V2Sn3S8Se2 in P3m1, #156, +3% isotropic strain within the (0001) plane; DFT-PBEsol; net moment 0.15 μB per atom
cubic lanthanum cobaltite, P = 1.5 GPa; DFT-PBEsol; net moment 0.27 μB per atom [experiment: LaCoO3 (phase not stated): saturation moment per atom 0.14 μB (film, 10 K, epitaxially strained on LSAT(111))]
CaCo2As2 in I4/mmm, #139; SCAN; net moment 0.31 μB per atom
Fe7Co4Ni3 in P4/mmm, #123, P = 8 GPa; r2SCAN+rVV10; net moment 2.13 μB per atom